We ran r2SCAN+U on orthorhombic NiTeO4 (space group Imma, orthorhombic) and found that its √⟨u_a²⟩ of Ni at 298 K is 0.076 Å, its root-mean-square displacement of nickel atoms along b at 298 K is 0.076 Å, its root mean square atomic displacement (Ni, ∥ c, 298 K) is 0.075 Å, its √⟨u_a²⟩ of Te at 298 K is 0.075 Å, its root-mean-square displacement of tellurium atoms along b at 298 K is 0.054 Å and its root mean square atomic displacement (Te, ∥ c, 298 K) is 0.067 Å.
We ran r2SCAN on hexagonal Ca3(BO3)P (space group P6_3/mmc, hexagonal) and found that its root mean square atomic displacement (O, ∥ c, 298 K) is 0.108 Å and its rms displacement of O perpendicular to c at 298 K is 0.082 Å.
When hexagonal magnesium iridium palladium silicide (Mg4IrPdSi2) (space group P-6m2, hexagonal) is calculated with r2SCAN, the root mean square atomic displacement (Mg, ∥ c, 298 K) is 0.087 Å, the rms displacement of Mg perpendicular to c at 298 K is 0.094 Å, the root mean square atomic displacement (Ir, ∥ c, 298 K) is 0.067 Å, the rms displacement of Ir perpendicular to c at 298 K is 0.059 Å, the root mean square atomic displacement (Pd, ∥ c, 298 K) is 0.080 Å and the rms displacement of Pd perpendicular to c at 298 K is 0.070 Å.
When tetragonal Dy2Be2GeO7 (space group P-42_1m, tetragonal) is calculated with r2SCAN, the root mean square atomic displacement (Dy, ∥ c, 298 K) is 0.065 Å, the rms displacement of Dy perpendicular to c at 298 K is 0.063 Å, the root mean square atomic displacement (Be, ∥ c, 298 K) is 0.067 Å, the rms displacement of Be perpendicular to c at 298 K is 0.071 Å, the root mean square atomic displacement (Ge, ∥ c, 298 K) is 0.058 Å and the rms displacement of Ge perpendicular to c at 298 K is 0.056 Å.
When BaLa2PtO5 (space group P4/mbm) is calculated with r2SCAN, the root mean square atomic displacement (O, ∥ c, 298 K) is 0.095 Å and the rms displacement of O perpendicular to c at 298 K is 0.102 Å.
When tetragonal scandium titanium nitride (Sc4TiN5) (space group I4/mmm, tetragonal) is calculated with r2SCAN, the root mean square atomic displacement (Sc, ∥ c, 298 K) is 0.055 Å, the rms displacement of Sc perpendicular to c at 298 K is 0.053 Å, the root mean square atomic displacement (Ti, ∥ c, 298 K) is 0.053 Å, the rms displacement of Ti perpendicular to c at 298 K is 0.073 Å, the root mean square atomic displacement (N, ∥ c, 298 K) is 0.060 Å and the rms displacement of N perpendicular to c at 298 K is 0.060 Å.
When MgTa2O6 (space group P321) is calculated with r2SCAN, the root mean square atomic displacement (Mg, ∥ c, 298 K) is 0.077 Å, the rms displacement of Mg perpendicular to c at 298 K is 0.064 Å, the root mean square atomic displacement (Ta, ∥ c, 298 K) is 0.054 Å, the rms displacement of Ta perpendicular to c at 298 K is 0.055 Å, the root mean square atomic displacement (O, ∥ c, 298 K) is 0.069 Å and the rms displacement of O perpendicular to c at 298 K is 0.069 Å.
We ran r2SCAN on monoclinic Ca4Al2Si2O11 (space group C2, monoclinic) and found that its √⟨u_a²⟩ of Si at 298 K is 0.062 Å, its root-mean-square displacement of silicon atoms along b at 298 K is 0.060 Å, its root mean square atomic displacement (Si, ∥ c, 298 K) is 0.055 Å, its √⟨u_a²⟩ of O at 298 K is 0.089 Å, its root-mean-square displacement of oxygen atoms along b at 298 K is 0.086 Å and its root mean square atomic displacement (O, ∥ c, 298 K) is 0.082 Å.
When BiFe2ScO6 (space group R3) is calculated with r2SCAN+U, the root mean square atomic displacement (O, ∥ c, 298 K) is 0.085 Å and the rms displacement of O perpendicular to c at 298 K is 0.078 Å.
We ran r2SCAN on orthorhombic Y2Se2S (space group Cmcm, orthorhombic) and found that its √⟨u_a²⟩ of S at 298 K is 0.096 Å, its root-mean-square displacement of sulfur atoms along b at 298 K is 0.089 Å and its root mean square atomic displacement (S, ∥ c, 298 K) is 0.082 Å.
We ran r2SCAN on Ba2IrO5 (space group Pnma) and found that its √⟨u_a²⟩ of O at 298 K is 0.107 Å, its root-mean-square displacement of oxygen atoms along b at 298 K is 0.097 Å and its root mean square atomic displacement (O, ∥ c, 298 K) is 0.102 Å.
When monoclinic scandium osmium chloride (Sc4OsCl4) (space group C2/c, monoclinic) is calculated with r2SCAN, the √⟨u_a²⟩ of Sc at 298 K is 0.087 Å, the root-mean-square displacement of scandium atoms along b at 298 K is 0.086 Å, the root mean square atomic displacement (Sc, ∥ c, 298 K) is 0.083 Å, the √⟨u_a²⟩ of Os at 298 K is 0.072 Å, the root-mean-square displacement of osmium atoms along b at 298 K is 0.071 Å and the root mean square atomic displacement (Os, ∥ c, 298 K) is 0.062 Å.
We ran r2SCAN on orthorhombic calcium niobium nitride (Ca3NbN3) (space group Cmcm, orthorhombic) and found that its √⟨u_a²⟩ of Ca at 298 K is 0.084 Å, its root-mean-square displacement of calcium atoms along b at 298 K is 0.090 Å, its root mean square atomic displacement (Ca, ∥ c, 298 K) is 0.082 Å, its √⟨u_a²⟩ of Nb at 298 K is 0.067 Å, its root-mean-square displacement of niobium atoms along b at 298 K is 0.065 Å and its root mean square atomic displacement (Nb, ∥ c, 298 K) is 0.067 Å.
We ran r2SCAN on hexagonal MoRu7 intermetallic (space group P-6m2, hexagonal) and found that its root mean square atomic displacement (Mo, ∥ c, 298 K) is 0.054 Å, its rms displacement of Mo perpendicular to c at 298 K is 0.049 Å, its root mean square atomic displacement (Ru, ∥ c, 298 K) is 0.051 Å and its rms displacement of Ru perpendicular to c at 298 K is 0.049 Å.
We ran r2SCAN+rVV10 on orthorhombic Cd4TeSe3 (space group Pmm2, orthorhombic) and found that its √⟨u_a²⟩ of Cd at 298 K is 0.151 Å, its root-mean-square displacement of cadmium atoms along b at 298 K is 0.151 Å, its root mean square atomic displacement (Cd, ∥ c, 298 K) is 0.157 Å, its √⟨u_a²⟩ of Te at 298 K is 0.136 Å, its root-mean-square displacement of tellurium atoms along b at 298 K is 0.132 Å and its root mean square atomic displacement (Te, ∥ c, 298 K) is 0.139 Å.
We ran r2SCAN on alpha-CdSO4 (space group Pmn2_1, orthorhombic) and found that its √⟨u_a²⟩ of Cd at 298 K is 0.097 Å, its root-mean-square displacement of cadmium atoms along b at 298 K is 0.126 Å, its root mean square atomic displacement (Cd, ∥ c, 298 K) is 0.121 Å, its √⟨u_a²⟩ of S at 298 K is 0.089 Å, its root-mean-square displacement of sulfur atoms along b at 298 K is 0.090 Å and its root mean square atomic displacement (S, ∥ c, 298 K) is 0.095 Å.
We ran r2SCAN+U on rhombohedral chromium vanadium molybdenum oxide (CrVMo2O6) (space group R3, rhombohedral) and found that its root mean square atomic displacement (Cr, ∥ c, 298 K) is 0.058 Å, its rms displacement of Cr perpendicular to c at 298 K is 0.057 Å, its root mean square atomic displacement (V, ∥ c, 298 K) is 0.060 Å, its rms displacement of V perpendicular to c at 298 K is 0.060 Å, its root mean square atomic displacement (Mo, ∥ c, 298 K) is 0.056 Å and its rms displacement of Mo perpendicular to c at 298 K is 0.056 Å.
We ran r2SCAN on rhombohedral magnesium cobalt chromium sulfide (Mg2Co3CrS8) (space group R-3m, rhombohedral) and found that its root mean square atomic displacement (Mg, ∥ c, 298 K) is 0.090 Å, its rms displacement of Mg perpendicular to c at 298 K is 0.088 Å, its root mean square atomic displacement (Co, ∥ c, 298 K) is 0.071 Å, its rms displacement of Co perpendicular to c at 298 K is 0.067 Å, its root mean square atomic displacement (Cr, ∥ c, 298 K) is 0.072 Å and its rms displacement of Cr perpendicular to c at 298 K is 0.077 Å.
When Al(OH)3 (space group P212121) is calculated with r2SCAN, the √⟨u_a²⟩ of H at 298 K is 0.141 Å, the root-mean-square displacement of hydrogen atoms along b at 298 K is 0.134 Å and the root mean square atomic displacement (H, ∥ c, 298 K) is 0.132 Å.
We ran r2SCAN+rVV10 on Pd2Te3 (space group P-3m1) and found that its root mean square atomic displacement (Pd, ∥ c, 298 K) is 0.097 Å, its rms displacement of Pd perpendicular to c at 298 K is 0.100 Å, its root mean square atomic displacement (Te, ∥ c, 298 K) is 0.106 Å and its rms displacement of Te perpendicular to c at 298 K is 0.099 Å.
When orthorhombic CaCTeO5 (space group Pbca, orthorhombic) is calculated with r2SCAN, the √⟨u_a²⟩ of Te at 298 K is 0.082 Å, the root-mean-square displacement of tellurium atoms along b at 298 K is 0.083 Å, the root mean square atomic displacement (Te, ∥ c, 298 K) is 0.080 Å, the √⟨u_a²⟩ of O at 298 K is 0.118 Å, the root-mean-square displacement of oxygen atoms along b at 298 K is 0.099 Å and the root mean square atomic displacement (O, ∥ c, 298 K) is 0.099 Å.
We ran r2SCAN on double perovskite Sr2InTaO6 and found that its √⟨u_a²⟩ of Ta at 298 K is 0.055 Å, its root-mean-square displacement of tantalum atoms along b at 298 K is 0.055 Å, its root mean square atomic displacement (Ta, ∥ c, 298 K) is 0.055 Å, its √⟨u_a²⟩ of O at 298 K is 0.086 Å, its root-mean-square displacement of oxygen atoms along b at 298 K is 0.091 Å and its root mean square atomic displacement (O, ∥ c, 298 K) is 0.088 Å.
When rhombohedral CdGaAsS (space group R3m, rhombohedral) is calculated with r2SCAN, the root mean square atomic displacement (Cd, ∥ c, 298 K) is 0.111 Å, the rms displacement of Cd perpendicular to c at 298 K is 0.127 Å, the root mean square atomic displacement (Ga, ∥ c, 298 K) is 0.100 Å, the rms displacement of Ga perpendicular to c at 298 K is 0.098 Å, the root mean square atomic displacement (As, ∥ c, 298 K) is 0.096 Å and the rms displacement of As perpendicular to c at 298 K is 0.091 Å.
We ran r2SCAN on triclinic SrCaAl2Si2N6 (space group P1, triclinic) and found that its √⟨u_a²⟩ of N at 298 K is 0.066 Å, its root-mean-square displacement of nitrogen atoms along b at 298 K is 0.072 Å and its root mean square atomic displacement (N, ∥ c, 298 K) is 0.071 Å.